Calculations on gaseous S(OtBu)2 (name: bis(tert-butoxo)sulfur) with ωB97M-V//ωB97X-D3(BJ) yield a S 3p component of the MO hosting the attached electron after geometry relaxation of the anion of 56 %, an O 2p component of the MO hosting the attached electron after geometry relaxation of the anion of 34 %, a C 2p component of the MO hosting the attached electron after geometry relaxation of the anion of 4 % and a root-mean-square orbital radius r$_{rms}$ of the excess electron (relaxed anion) of 1.8 Å.